r²SCAN run on TaNi₂Te₂ (Pnma, orthorhombic) finished: resistivity at 300 K of a square wire 8 nm wide in r2SCAN = 48.1 μΩ cm
r²SCAN run on Zr₄PtSi₄ (C2/m, monoclinic) finished: resistivity at 300 K of a square wire 8 nm wide in r2SCAN = 45.9 μΩ cm
r²SCAN run on antifluorite Ir₂P finished: resistivity at 300 K of a square wire 8 nm wide in r2SCAN = 13.1 μΩ cm